LaY2InO (P4/mmm), neutral La-on-In antisite, 30-atom cell; DFT-r2SCAN; mean outward shift of the defect site's first shell of neighbours 0.031 Å; largest shift of a host atom 0.247 Å